[r²SCAN] YCoGe (yttrium cobalt germanide) in Pnma, no. 62, Co/Ge site exchange, charge: 0: energy to exchange two nearby atoms = 1.87 eV
[r²SCAN] GaAs (gallium arsenide), As/Ga site exchange, charge: 0: energy to exchange two nearby atoms = 2.64 eV